Simulation summary

C15H19NO2 in P-1, no. 2
functional: r²SCAN+rVV10
mean electron effective mass: 12.00 m_e

LaMg3Ni8 in R3m, no. 160
functional: r2SCAN
magnetisation: 0.12 T
spin polarisation at Fermi level: -42 %

C13H18O2 in P-1, no. 2
functional: r²SCAN+rVV10
mean electron effective mass: 3.40 m_e

Ga2Po5 in I4/m, no. 87
functional: r²SCAN+rVV10
electron mass (in the ab plane): 0.16 m_e
electron mass (along c): 0.14 m_e

V5Ru6In in Immm, no. 71
functional: r2SCAN
formation energy: -0.27 eV/atom

HfMnAu4 in P4/mmm
functional: r2SCAN
permittivity at 633 nm (ε1): 4.0
permittivity at 633 nm (ε2): 17

LiTl2YCl6 in P2_1/c, no. 14
functional: r²SCAN+rVV10
energy above hull: 15 meV/atom
cohesive energy: 3.87 eV/atom
density: 4.56 g/cm³
formation energy with spin-orbit coupling: -1.982 eV/atom
experiment: LiTl2YCl6 (phase not stated): density = 4.58 g/cm³ (single crystal, 1% Ce-doped)

LiAu3TiTe4 in P-43m, no. 215
functional: r²SCAN+rVV10
field gradient Vzz (Li): 0.00 ×10²¹ V/m²
field gradient Vzz (Ti): 0.00 ×10²¹ V/m²
field gradient Vzz (Te): -18.1 ×10²¹ V/m²
field gradient's asymmetry (Te): 0.00

Y3ScIn12 in P4/mmm
functional: r2SCAN
absorption of a small sphere in water (400 to 700 nm): 13 μm²/μm³
absorption of a small sphere in water (700 to 1350 nm): 3.5 μm²/μm³

Ca7Pd2Au2 in Imm2
functional: r2SCAN
remark: metallic, and in good metals electrons carry most of the heat
bulk over shear modulus: 2.51
longitudinal sound speed: 3.58 km/s
transverse sound speed: 1.83 km/s
mean sound speed: 2.05 km/s
Debye temperature: 201 K
minimum lattice thermal conductivity: 0.44 W/(m K)

C26H32N2O8 in P-1, no. 2
functional: r²SCAN+rVV10
elastic constant (C44): 11.3 GPa
elastic constant (C55): 8.0 GPa
elastic constant (C66): 10.1 GPa
elastic constant (C14): -3.3 GPa
elastic constant (C15): 2.5 GPa
elastic constant (C16): -3.3 GPa

SrMg2Ga in Cmcm, no. 63
functional: r2SCAN
bulk modulus: 34 GPa

LuNbB4 in P6/mmm
functional: r2SCAN
resistivity times mean free path along worst axis: 31.6 ×10⁻¹⁶ Ω m²

Cs2PdAs2 in Cmcm, no. 63
functional: r²SCAN+rVV10
electron mass (along a): 0.54 m_e
electron mass (along c): 0.96 m_e
electron mass (along b): 1.4 m_e

Sr2B2S5 in P1, no. 1
functional: r²SCAN+rVV10
electrons per atom (filled shells, B 2p): 2.3
electrons per atom (filled shells, S 3p): 4.8
band centre from the valence band top (filled shells, S 3p): -2.02 eV

ScNiRhIr in Pmmm
functional: r2SCAN
elastic constant (C44): 136 GPa
elastic constant (C55): 129 GPa
elastic constant (C66): 125 GPa

Ag2Ti2P2S11 in Pnma
functional: r²SCAN+rVV10
electron mass within layers: 0.98 m_e
electron density of states mass: 3.2 m_e
effective density of conduction states at 300 K: 1.4e+20 per cm³
distance to the next conduction band: 0.00 eV
hole mass: 1.3 m_e
hole mass within layers: 0.90 m_e

SrNi5Sb2 in Immm, no. 71
functional: r2SCAN
reflectance (450 nm): 40 %
reflectance (550 nm): 48 %
reflectance (633 nm): 57 %
reflectance (650 nm): 58 %

Pt2SnSi in Pmmn, no. 59
functional: r2SCAN
calculated band gap with spin-orbit coupling: 0.00 eV

CuCo5Te8 in F-43m, no. 216
functional: r2SCAN
elastic constant (C11): 121 GPa
elastic constant (C12): 48.8 GPa
elastic constant (C44): 35.5 GPa

Ba3TiP3 in Cmce, no. 64
functional: r²SCAN+rVV10
mean Bader charge (Ba): 1.29 e
mean Bader charge (Ti): 1.42 e
mean Bader charge (P): -1.76 e

Zr5Sb3O in P63/mcm
functional: r2SCAN
absorption of a small sphere in water (400 to 700 nm): 17 μm²/μm³
absorption of a small sphere in water (700 to 1350 nm): 4.5 μm²/μm³

Pb2IBrF2 in P4mm
functional: r²SCAN+rVV10 shifted to the HSE06 gap
refractive index at long wavelengths: 2.29
electronic permittivity: 5.24
refractive index at 589 nm: 2.40
birefringence at long wavelengths: 0.194
birefringence at 589 nm: 0.230
Abbe number: 16

VNiRuGe in I-4m2, no. 119
functional: r2SCAN
states at the Fermi level: 0.29 per eV per atom

MgFe5Rh6 in Immm, no. 71
functional: r2SCAN
mean Bader basin volume (Mg): 4.8 Å³
mean Bader basin volume (Fe): 10.5 Å³
mean Bader basin volume (Rh): 17.6 Å³

K2Fe(CO3)2 in C2/m, no. 12
functional: r²SCAN+U
largest spin moment within a sphere: 3.49 μB

Sc2Zr5In in Amm2, no. 38
functional: r2SCAN
net magnetic moment: 0.00 μB/atom

SrHfSb2 in R3m, no. 160
functional: HSE06
calculated band gap: 0.00 eV

GdVO3 in Pc, no. 7
functional: r²SCAN+U shifted to the HSE06 gap
calculated onset above band gap: 0.29 eV
onset of direct absorption at 10 per μm: 2.94 eV
direct absorption at 589 nm: 0.054 per μm
efficiency of an ideal solar cell 0.5 μm thick by direct absorption: 13.5 %

Ca3RhGa3 in C2/m, no. 12
functional: r2SCAN
mean Bader charge (Ca): 1.34 e
mean Bader charge (Rh): -1.24 e
mean Bader charge (Ga): -0.93 e

Sc5Mg6Zr in Cmmm, no. 65
functional: r2SCAN
volume: 23.0 Å³/atom

RaCoTeO6 in C2, no. 5
functional: r²SCAN+U shifted to the HSE06 gap
refractive index at long wavelengths: 2.07
electronic permittivity: 4.28
refractive index at 589 nm: 2.18
birefringence at long wavelengths: 0.142
birefringence at 589 nm: 0.190
Abbe number: 12